First-principles data

crystal & space group & system & functional & remark & density of states within about 0.4 eV of the Fermi energy [states/eV per atom] & spin polarization ratio near the Fermi energy [%] \\
\hline
trigonal Ba5V5O14 & P-3m1, no. 164 & carbon replacing oxygen (C_O) (2-fold site), sublattice concentration 1/14 & r²SCAN+D3(BJ)-ATM & doubtful: the average over energy may be far from the value at the Fermi level itself, and can even change the other way & 0.214 & 90.19 \\